- reaction Ru(CH3NC(CH3)NCH2)(Me-amd)(CO)2* → Ru(Me-amd)(CO)2* + CH3NC(CH3)NCH2* on Ru(10-11), Me-amd: N,N'-dimethylacetamidinate: RPBE//rev-vdW-DF2 (remark: this method puts whole depositions too far uphill) reaction energy at infinite separation of the adsorbed species -1.57 eV